DFT results

- bare TiN(100) surface, inhibitor layer of trimethylamine (bound by NMe3 → C3H8N* + ½ H2), cell footprint 1.78 nm²: RPBE//r2SCAN+rVV10 (remark: r2SCAN+rVV10 missed its lab check on layers' densities and losses; its electronic state is in doubt; this layer may not form) maximum coverage before sites run out or added molecules gain over 0.5 eV less than the first 2.8 molecules per nm²
- a-HfO<sub>2</sub> (6.7 OH/nm²), inhibitor layer of trimethoxy(propyl)silane (bound by Si(nPr)(OMe)3 + H* → SiC5H13O2* + CH4O), cell footprint 1.19 nm²: optB88-vdW//r2SCAN+rVV10 (remark: r2SCAN+rVV10 missed its lab check on layers' densities and losses; one patch of a glass that a learned potential made) maximum coverage before sites run out or added molecules gain over 0.6 eV less than the first 2.5 molecules per nm²
- methylated a-SiO<sub>2</sub> representing SiOCH, with surface densities of 2.8 nm⁻² for Si-CH<sub>3</sub> and 1.4 nm⁻² for OH, inhibitor layer of benzotriazole (bound by benzotriazole + OH* → C6H4N3* + H2O), cell footprint 1.45 nm²: ωB97M-V//r2SCAN+rVV10 (remark: r2SCAN+rVV10 missed its lab check on layers' densities and losses; another form might fill its gaps; one patch of a glass that a learned potential made; the full layer is unfavourable at 200 °C and 100 Pa; the slab may have a lower form; this layer may not form) maximum coverage before sites run out or added molecules gain over 0.5 eV less than the first 0.7 molecules per nm²
- clean (111) surface of copper, inhibitor layer of tris(dimethylamino)(methyl)silane (bound by SiMe(NMe2)3 → SiC7H20N3* + ½ H2), cell footprint 1.48 nm²: optB88-vdW//r2SCAN+rVV10 (remark: r2SCAN+rVV10 missed its lab check on layers' densities and losses; the full layer is unfavourable at 200 °C and 100 Pa; this layer may not form) maximum coverage before sites run out or added molecules gain over 0.5 eV less than the first 2.7 molecules per nm²
- amorphous Si<sub>3</sub>N<sub>4</sub> with surface densities of 4.3 NH<sub>2</sub> and 4.3 NH per nm², inhibitor layer of chlorotrimethylsilane (bound by SiMe3Cl + H* → SiC3H9* + HCl), cell footprint 1.16 nm²: optB88-vdW//r2SCAN+rVV10 (remark: r2SCAN+rVV10 missed its lab check on layers' densities and losses; one patch of a glass that a learned potential made; the full layer is unfavourable at 200 °C and 100 Pa; the slab has a lower form; this layer may not form) maximum coverage before sites run out or added molecules gain over 0.5 eV less than the first 2.6 molecules per nm²
- clean (110) surface of molybdenum, inhibitor layer of 1,3-diisopropylimidazol-2-ylidene (bound by IiPr → C9H15N2* + ½ H2), cell footprint 1.54 nm²: r2SCAN+rVV10 (remark: this method missed its lab check on layers' densities and losses) maximum coverage before sites run out or added molecules gain over 2.0 eV less than the first 2.0 molecules per nm²
- a-Al<sub>2</sub>O<sub>3</sub> (7.2 OH/nm²), inhibitor layer of methanethiol (bound by MeSH + OH* → CH3S* + H2O), cell footprint 1.11 nm²: ωB97M-V//r2SCAN+rVV10 (remark: r2SCAN+rVV10 missed its lab check on layers' densities and losses; one patch of a glass that a learned potential made; the full layer is unfavourable at 200 °C and 100 Pa; the slab has a lower form) maximum coverage before sites run out or added molecules gain over 0.5 eV less than the first 5.4 molecules per nm²
- a-MoO<sub>3</sub> surface (4.1 OH nm⁻²) representing the native oxide of molybdenum, inhibitor layer of butylphosphonic acid (bound by BuPO3H2 + OH* → PC4H10O3* + H2O), cell footprint 1.46 nm²: rev-vdW-DF2//r2SCAN+rVV10 (remark: r2SCAN+rVV10 missed its lab check on layers' densities and losses; one patch of a glass that a learned potential made; sensitive to the site; some protons have moved) maximum coverage before sites run out or added molecules gain over 0.5 eV less than the first 3.4 molecules per nm²
- clean (110) surface of tungsten, inhibitor layer of 2,2,6,6-tetramethyl-3,5-heptanedione (enol) (bound by Hthd → C11H19O2* + ½ H2), cell footprint 1.48 nm²: optB88-vdW//r2SCAN+rVV10 (remark: r2SCAN+rVV10 missed its lab check on layers' densities and losses; this form may be reached only by further steps) maximum coverage before sites run out or added molecules gain over 2.0 eV less than the first 1.3 molecules per nm²
- Ru(0001), with a quarter layer of O in hcp hollows (2×2), inhibitor layer of aniline (bound by aniline → C6H6N* + ½ H2), 1.76 nm² cell: rev-vdW-DF2//r2SCAN+rVV10 (remark: r2SCAN+rVV10 missed its lab check on layers' densities and losses) maximum coverage before sites run out or added molecules gain over 0.6 eV less than the first 4.0 molecules per nm²
- bare C54-TiSi2(001), inhibitor layer of butylphosphonic acid (bound by BuPO3H2 → PC4H10O3* + H*), 1.57 nm² cell: RPBE//r2SCAN+rVV10 (remark: r2SCAN+rVV10 missed its lab check on layers' densities and losses; sensitive to the site; the slab has a lower form) maximum coverage before sites run out or added molecules gain over 1.7 eV less than the first 3.2 molecules per nm²